Task: estimate the harmonic transition-state theory on rev-vdW-DF2 result for the reaction MoO2(acac)* → MoO(acac)* + O* on Mo(321) (acac: acetylacetonate) (remark: this method missed its lab check on barriers).
Answer: lg(k_fwd/s⁻¹) at 200 °C 9.9, lg(k_fwd/s⁻¹) at 300 °C 10.5, lg(k_fwd/s⁻¹) at 400 °C 10.8 and log10(k_rev/s⁻¹) at 300 °C, per site at unit coverages 2.6

Q: What does harmonic transition-state theory on rev-vdW-DF2 give for the reaction Al(CH3CH(CH2)CH3)2(Me-amd)* → Al(CH3CH(CH2)CH3)(Me-amd)* + CH3CH(CH2)CH3* on Al/Co-terminated CoAl(110) (Me-amd: N,N'-dimethylacetamidinate) (remark: this method missed its lab check on barriers; the program warned about an electronic state; the saddle has no imaginary mode on a rigid slab)?
A: The lg(k_fwd/s⁻¹) at 200 °C is 8.2, the lg(k_fwd/s⁻¹) at 300 °C is 8.9 and the lg(k_fwd/s⁻¹) at 400 °C is 9.4.

Task: estimate the harmonic transition-state theory on RPBE//rev-vdW-DF2 result for the reaction Ir(C2H4)2(acac)* → Ir(C2H4)(acac)* + C2H4* on Ir(211) (acac: acetylacetonate) (remark: it probably has a faster way to split; DFT didn't follow the whole path).
Answer: lg(k_fwd/s⁻¹) at 200 °C 13.0, lg(k_fwd/s⁻¹) at 300 °C 13.1, lg(k_fwd/s⁻¹) at 400 °C 13.1, log10(k_rev/s⁻¹) at 300 °C, per site at unit coverages -11.2 and log10 of the probability of reaction per surface impingement from the gas at 300 °C -2.8

Q: What does harmonic transition-state theory on r2SCAN+rVV10//rev-vdW-DF2 give for the reaction cyclo[CCHCHCHCHCH]* → cyclo[CCCHCHCHCH]* + H* on Al-terminated Al3Ti(110) (remark: the same calculation in rev-vdW-DF2 missed its lab check on barriers)?
A: The lg(k_fwd/s⁻¹) at 200 °C is 4.8, the lg(k_fwd/s⁻¹) at 300 °C is 6.2, the lg(k_fwd/s⁻¹) at 400 °C is 7.2 and the log10(k_rev/s⁻¹) at 300 °C, per site at unit coverages is 8.5.

Task: estimate the harmonic transition-state theory on r2SCAN+rVV10//rev-vdW-DF2 result for splitting of an adsorbed CN species into atomic C and atomic N, both adsorbed on Ru(101̄5) (remark: the same calculation in rev-vdW-DF2 missed its lab check on barriers).
Answer: lg(k_fwd/s⁻¹) at 200 °C -2.4, lg(k_fwd/s⁻¹) at 300 °C 0.3, lg(k_fwd/s⁻¹) at 400 °C 2.2 and log10(k_rev/s⁻¹) at 300 °C, per site at unit coverages -0.8

Task: estimate the harmonic transition-state theory on RPBE//rev-vdW-DF2 result for CH* → C* + H* on Ni/Si-terminated NiSi(111).
Answer: lg(k_fwd/s⁻¹) at 200 °C -4.2, lg(k_fwd/s⁻¹) at 300 °C -1.2 and lg(k_fwd/s⁻¹) at 400 °C 1.0

Q: What does harmonic transition-state theory on r2SCAN+rVV10//rev-vdW-DF2 give for the reaction Ti(N(CH3)2)2(HCl)(NH)* → Ti(N(CH3)2)2(NH)* + HCl* on N/Ti-terminated TiN(100) (remark: the same calculation in rev-vdW-DF2 missed its lab check on barriers; only an estimate, as no saddle converged; a reactant or product has no intact minimum; further bonds break past the saddle)?
A: The lg(k_fwd/s⁻¹) at 200 °C is 10.7, the lg(k_fwd/s⁻¹) at 300 °C is 11.3 and the lg(k_fwd/s⁻¹) at 400 °C is 11.7.

Q: What does harmonic transition-state theory on optB88-vdW//rev-vdW-DF2 give for the reaction SiHOC(CH3)(CHC(CH3)(O))* → acac* + SiH* on Si-terminated CoSi2(111) (acac: acetylacetonate) (remark: the same calculation in rev-vdW-DF2 missed its lab check on barriers; the barrier may be too low, as DFT didn't follow the whole path)?
A: The lg(k_fwd/s⁻¹) at 200 °C is 2.4, the lg(k_fwd/s⁻¹) at 300 °C is 4.3, the lg(k_fwd/s⁻¹) at 400 °C is 5.6 and the log10(k_rev/s⁻¹) at 300 °C, per site at unit coverages is 5.9.

Q: What does harmonic transition-state theory on rev-vdW-DF2 give for SiBr₃CH₃(ads) → SiBr₂CH₃(ads) + Br(ads) on TiSi(210) (Si termination, b < c < a setting) (remark: this method missed its lab check on barriers)?
A: The lg(k_fwd/s⁻¹) at 200 °C is 10.6, the lg(k_fwd/s⁻¹) at 300 °C is 10.9, the lg(k_fwd/s⁻¹) at 400 °C is 11.1, the log10(k_rev/s⁻¹) at 300 °C, per site at unit coverages is -4.0 and the log10 of the probability of reaction per surface impingement from the gas at 300 °C is -0.1.

Task: estimate the harmonic transition-state theory on r2SCAN+rVV10//rev-vdW-DF2 result for the elementary step *H₂O + *O → 2 *OH on the Si-terminated (110) surface of Mo₅Si₃ (remark: the same calculation in rev-vdW-DF2 missed its lab check on barriers).
Answer: log10 k_fwd (s⁻¹ per site, unit coverages) at 200 °C 7.9, log10 k_fwd (s⁻¹ per site, unit coverages) at 300 °C 8.5, log10 k_fwd (s⁻¹ per site, unit coverages) at 400 °C 9.0 and log10(k_rev/s⁻¹) at 300 °C, per site at unit coverages 6.1

Task: estimate the harmonic transition-state theory on rev-vdW-DF2 result for the loss of one H atom from adsorbed RhH(PF₃)₃ to the Al/Rh-terminated RhAl(110) surface, leaving Rh(PF₃)₃* and H* (remark: this method missed its lab check on barriers).
Answer: lg(k_fwd/s⁻¹) at 200 °C 12.2, lg(k_fwd/s⁻¹) at 300 °C 12.4, lg(k_fwd/s⁻¹) at 400 °C 12.6 and log10(k_rev/s⁻¹) at 300 °C, per site at unit coverages 10.6

Task: estimate the harmonic transition-state theory on rev-vdW-DF2 result for the dissociation of adsorbed CH₂CH into adsorbed C₂H₂ and adsorbed H on the Si-terminated (021) surface of C49-TiSi₂ (indexed with a < c < b) (remark: this method missed its lab check on barriers).
Answer: lg(k_fwd/s⁻¹) at 200 °C 6.6, lg(k_fwd/s⁻¹) at 300 °C 7.7, lg(k_fwd/s⁻¹) at 400 °C 8.4 and log10(k_rev/s⁻¹) at 300 °C, per site at unit coverages 8.4